## Sr2Mg4BiSb3 (space group Amm2)
PBEsol+D3(BJ) results
remark: doubtful: the cell and its end members may not have kept one structure
ΔE_mix vs. I4/mmm SrMg2Bi2 and I4/mmm SrMg2Sb2: 0.924 meV/atom